crystal & symmetry & case & theory & lowest Γ-point phonon frequency excluding acoustic modes (imaginary reported as negative) [cm⁻¹] \\
\hline
La₆InAgZn₄ & I4/mmm & - & DFT-r2SCAN & 26.27 \\
antiperovskite Ca₃SnO & - & -0.75% (111) biaxial strain & optB88-vdW & 111.6 \\